| compound | case | functional | remark | infrared intensity per cell for polarization perpendicular to the surface [km/mol] |
|---|---|---|---|---|
| α-cristobalite SiO2(101) with 4.9 single silanols per nm² | band of the Si-O stretch of OH bonded to Si (mixed with the motion of the slab's own bonds; the lower in wavenumber of 2 such; 2 modes per cell) at the reacting site before the step O-HfCl3* + O → O-HfOCl2* + Cl (earlier: HfCl4 binds at O-H and loses Cl as HCl), 1.6 nm² cell | r2SCAN+rVV10 | not checked against measurements | 160 |